{"formula": "MgPTe₃", "sg": "C2/m, #12", "case": "n-type carriers", "xc": "HSE06+SOC", "highest power factor over relaxation time (300 K) [×10¹⁰ W/(m K² s)]": 9.6, "highest power factor over relaxation time (600 K) [×10¹⁰ W/(m K² s)]": 26, "highest power factor over relaxation time (900 K) [×10¹⁰ W/(m K² s)]": 43}
{"formula": "Mg₄B₆O₁₂S", "sg": "I-43m, #217", "case": "free holes", "xc": "r2SCAN+SOC", "highest power factor over relaxation time (300 K) [×10¹⁰ W/(m K² s)]": 15, "highest power factor over relaxation time (600 K) [×10¹⁰ W/(m K² s)]": 20, "highest power factor over relaxation time (900 K) [×10¹⁰ W/(m K² s)]": 19}